1. Ti2N in P42/mnm, P migration by the interstitial mechanism, at rest P takes a site of N and pushes that atom out, at the highest saddle for diffusion along [001], P next to 6 Ti and 2 N: DFT-r2SCAN Bader charge of P -1.54 e, Bader volume of P 17.6 Å³
2. non-crystalline In–Ga–Zn oxide with [In]:[Ga]:[Zn] = 5:1:6, In atom (bonded to 4 O and 1 H; to 5 O without the defect; 1.88 Å from the defect) at an O vacancy holding one H (charge -1; as H on metal; the missing O was bonded to 2 In and 1 Ga; nearest metals Ga at 1.6 Å, In at 1.7 Å, In at 2.4 Å, Zn at 3.3 Å and Zn at 3.7 Å): DFT-r2SCAN (remark: such values missed their lab check, which had only other elements; a learned potential made the glass; it may ionize in a larger cell; metals trap two of the electrons, and in HSE06 such forms are almost never as stable as charge +1) quadrupole coupling C_Q of ¹¹⁵In 251 MHz, field-gradient asymmetry η 0.41
3. InAlP2 in P-4m2, Cd on In's site: r2SCAN with HSE06 band edges (remark: this method missed its lab check) highest stable charge 0.00 e, lowest stable charge -1 e
4. Ta at the Σ19 (331)[1-10] symmetric tilt grain boundary in fcc Cu, 0.9 solute atoms per nm²: DFT-PBEsol (remark: the same calculation in r2SCAN missed its lab check) segregation energy from its most stable site in bulk Cu (negative if bound) (most stable site) -0.53 eV